formula & space group & case & functional & remark & formation energy [eV] \\
\hline
SiTi$_{5}$ & R32 & Va$_{\mathrm{Si}}$ (q = 0) center, Ti-rich case, periodic cell with 24 atoms & r2SCAN & - & 2.5 \\
F$_{2}$OSb$_{2}$Sr$_{2}$Zr$_{2}$ & I4/mmm & Va$_{\mathrm{Sr}}$ (q = 0) center, 36-atom supercell, referenced to the pure elements & PBEsol & - & 3.8 \\
Mg2Pd4AuBi & R-3m & neutral Au vacancy, 32-atom cell, from the pure elements & vdW-DF-cx & doubtful: it includes the strain energy of another functional's geometry & 1.9 \\
TiPtAl & P63/mmc & neutral Ti vacancy, 36-atom cell, from the pure elements & WC & doubtful: it includes the strain energy of another functional's geometry & 2.1 \\